DFT results

TMS-functionalized amorphous SiO2 with 2.1 O-TMS groups/nm² and 2.1 OH groups/nm², etch step (*O)3Si(OH) + HF(g) + H2O(g) → (*O)2SiF(OH) + *OH + H2O(g) (HF breaking the Si-O back bond, with H2O as the proton's relay), Si site with initial Si-O bond lengths of 1.60, 1.61, 1.62 and 1.65 Å, cleavage of the 1.61 Å bond, 1.45 nm² surface cell by RPBE//r2SCAN+rVV10 (remark: r2SCAN+rVV10 missed its lab check on barriers; a higher saddle may lie on the way; a lower path may exist; one patch of a glass that a learned potential made; one site of one small amorphous model; the product is barely a minimum) => backward barrier from the surface-bound products 0.06 eV